{"compound": "Co4NiVS8", "space_group": "No. 160", "method": "MACE-MPA-0 (machine-learned potential)", "bulk modulus B [GPa]": 116}
{"compound": "TiTa3", "space_group": "No. 225", "method": "DFT (r2SCAN)", "bulk modulus B [GPa]": 177}
{"compound": "Zr3Ni4Sb2As2", "space_group": "No. 121", "method": "MACE-MPA-0 (machine-learned potential)", "bulk modulus B [GPa]": 121}
{"compound": "NaGaS2", "space_group": "No. 122", "system": "fixed AgGaS2 cell", "method": "PET-OMat-S (machine-learned potential)", "bulk modulus B [GPa]": 60}
{"compound": "CaSbO3", "space_group": "C2/m", "method": "DFT (PBEsol)", "bulk modulus B [GPa]": 141}
{"compound": "Sc2Y2GaN5", "space_group": "No. 166", "method": "PET-OMat-S (machine-learned potential)", "bulk modulus B [GPa]": 172}
{"compound": "uranium trisilicide", "space_group": "No. 221", "method": "hybrid DFT (HSE06)", "bulk modulus B [GPa]": 145}
{"compound": "Pd5Sn2", "space_group": "No. 123", "method": "DFT (r2SCAN)", "bulk modulus B [GPa]": 149}
{"compound": "TaWNb2Si4P4", "space_group": "No. 107", "method": "DFT (r2SCAN)", "bulk modulus B [GPa]": 187}
{"compound": "atokite (Pd3Sn)", "method": "PET-OMat-S (machine-learned potential)", "bulk modulus B [GPa]": 146}
{"compound": "Cs2MgSnSe4", "space_group": "No. 121", "method": "DFT (r2SCAN)", "bulk modulus B [GPa]": 21}
{"compound": "Ta3FePt", "space_group": "No. 67", "method": "MACE-MPA-0 (machine-learned potential)", "bulk modulus B [GPa]": 210}